First-principles data

Formula, Space group, Case, Method, Result
GaB2P3, No. 156, (0001)-plane biaxial strain: +1.6%, SCAN, total energy per atom referenced to zero strain 6.177 meV/atom; ⟨σ_∥⟩ (tension positive) 4.508 GPa
Sr2TaNbO7, No. 8, (001)-plane biaxial strain: -4.5%, SevenNet-l3i5 (machine-learned potential), total energy per atom referenced to zero strain 20.46 meV/atom; ⟨σ_∥⟩ (tension positive) -4.144 GPa
tungstenite (WS2), No. 194, "+3% uniaxial deformation along [11-20], cell otherwise fixed", PET-OMAD-S+D3(BJ) (machine-learned potential), total energy per atom referenced to zero strain 11.63 meV/atom; uniaxial normal stress (compression negative) 7.336 GPa
CsRbK2Cd4As4, No. 12, "+2.4% uniaxial deformation along [001], cell otherwise fixed", DFT (PBEsol), total energy per atom referenced to zero strain 3.728 meV/atom; uniaxial normal stress (compression negative) 1.681 GPa